Calculated properties

a-SiO₂ terminated by OH at an areal density of 4.1 nm⁻², band of the antisymmetric Si-C stretch of CH3 bonded to Si (mixed with the skeletal bend at Si bonded to two C and two O; rock of CH3 bonded to Si; one mode per cell) at the reacting site after the step O-H* + SiMe3(OEt) → O-SiMe2(OEt)* + CH4, cell area 1.5 nm² by PBEsol (remark: one small patch, and a learned potential made the glass; the product may have lower forms) => average interatomic distance in the bonds that stretch 1.851 Å
PtAl2 (Fm-3m), randomly placed Al atoms on Pt sites, 5.8 per 100 lattice sites, or 17% of the Pt sites by PBEsol => smallest nearest-neighbour separation between platinum atoms 4.14 Å, minimum interatomic distance r_min for Pt-Al pairs 2.48 Å, smallest nearest-neighbour separation between aluminum atoms 2.59 Å